[DFT (LDA)] tetragonal MnCoZrSi2 in I-4m2, no. 119 (remark: doubtful): shear modulus (Hill average) = 89.18 GPa, Young's modulus (Hill average) = 233.4 GPa, elastic constant C11 = 289.7 GPa, elastic constant C12 = 150.3 GPa, elastic constant C13 = 164.3 GPa, elastic constant C33 = 292.2 GPa
[hybrid DFT (HSE06)] MoInO2 in R-3m: density of states within about 0.2 eV of the Fermi level = 0.294 states/eV per atom, mean Fermi velocity = 8.174 10⁵ m/s
[PET-OMat-S (machine-learned potential)] tetragonal Ni3Cu5 in P4mm, no. 99: lowest optical phonon at the zone centre (negative if imaginary) = 135.5 cm⁻¹
[hybrid DFT (HSE06)] MnNiGe in P63/mmc (remark: doubtful: it includes the strain energy of another functional's geometry): energy of formation = -0.25 eV/atom